Simulation summary

orthorhombic LuSe3 [Cmcm, no. 63] by r2SCAN+D3(BJ) => heat of formation -1.29 eV/atom
monoclinic Ba3Se6Ta [C2/m, no. 12] by PBEsol => heat of formation -1.35 eV/atom
tetragonal CsNbTe4Tl2 [I-42m, no. 121] by HSE06 => heat of formation -0.60 eV/atom
VCrP [P-62m] by LDA (remark: doubtful: it includes the strain energy of another functional's geometry) => heat of formation -0.75 eV/atom
Cu3AgPb2S4Se2 [P1] by r2SCAN => heat of formation -0.28 eV/atom
W2ZrS2Se4 [P3m1] by r2SCAN+D3(BJ) => heat of formation -0.87 eV/atom
orthorhombic Ba2HO3V [Immm, no. 71] by HSE06 => heat of formation -2.35 eV/atom
tetragonal Hg3Se5Sn3Te [P4mm, no. 99] by PET-OMAD-S (machine-learned potential) => heat of formation -0.27 eV/atom
AuNiIn2 [P3m1] by PBEsol => heat of formation 0.09 eV/atom
hexagonal Al6CoGe2 [P-6, no. 174] by LDA (remark: doubtful: it includes the strain energy of another functional's geometry) => heat of formation -0.12 eV/atom
orthorhombic MoNb11 [Cmmm, no. 65] by PET-OMat-S (machine-learned potential) => heat of formation -0.01 eV/atom
AgTlGeF6 [F-43m] by LDA => heat of formation -2.13 eV/atom